Ga/P-codoped Hf0.5Zr0.5O2 in the antipolar Pbca phase, 9.38 cation% Ga and 9.38 cation% P, stress-free, one quasi-random Hf13Zr13Ga3P3O64 cell
functional: r2SCAN+rVV10
remark: not checked against measurements
E − E_mono: 151.6 meV per formula unit

tetragonal Hf0.5Zr0.5O2:La,P (P42/nmc, 9.38% La and 9.38% P relative to all cations), stress-free, one quasi-random Hf13Zr13La3P3O64 cell
functional: DFT (PBEsol)
remark: the same calculation in r2SCAN+rVV10 missed its lab check; the tetragonal cell is distorted, and is tetragonal only on average
E − E_mono: -120.3 meV per formula unit